According to DD-PBE0 on HSE06 geometries, a gallium vacancy (VGa) in wurtzite gallium nitride (charge 0, spin 3/2, about C3v symmetry, nucleus: Ga with 4 N at 1.94 to 1.95 Å, 4.41 Å from the atom with the most spin, mean of 6 alike) (remark: the isotropic part lacks core polarization) has a ⁶⁹Ga isotropic hyperfine coupling of -2.49 MHz and an axial hyperfine coupling constant b of ⁶⁹Ga (with A∥ = a + 2b) of 0.22 MHz.
According to PBEsol on HSE06 geometries, a carbon–hydrogen defect pair (C_O–H_i) in β-gallium oxide [C2/m, no. 12] (charge 0, spin 1/2, on the O site with 3 Ga at a mean 1.91 Å, about Cs symmetry, nucleus: Ga with 4 O at 1.83 to 1.87 Å, 3.51 Å from the atom with the most spin, mean of 2 alike) (remark: this charge is never the stable one; the isotropic part lacks core polarization) has a ⁶⁹Ga isotropic hyperfine coupling of -7.77 MHz and an axial hyperfine coupling constant b of ⁶⁹Ga (with A∥ = a + 2b) of 0.32 MHz.
At the HSE06 level, a gallium-on-arsenic antisite (GaAs) in ZB gallium arsenide (charge -1, spin 1/2, about C3v symmetry, nucleus: Ga with 3 As at 2.45 to 2.46 Å and 1 Ga at 2.55 Å, 2.55 Å from the atom with the most spin) (remark: the isotropic part lacks core polarization) shows a ⁶⁹Ga isotropic hyperfine coupling of 536 MHz and an axial hyperfine coupling constant b of ⁶⁹Ga (with A∥ = a + 2b) of 70.1 MHz.
At the r²SCAN on HSE06 geometries level, a substitutional manganese impurity at the gallium site (MnGa) in IGZO [P2/m, no. 10] (Ga and Zn ordered in rows, charge 0, spin 2, about Cs symmetry, nucleus: Ga with 5 O at 1.90 to 2.08 Å, 3.03 Å from the atom with the most spin) (remark: the isotropic part lacks core polarization; in a test radical the isotropic part was over 25% off the all-electron value) shows a ⁶⁹Ga isotropic hyperfine coupling of 19.8 MHz and an axial hyperfine coupling constant b of ⁶⁹Ga (with A∥ = a + 2b) of 0.98 MHz.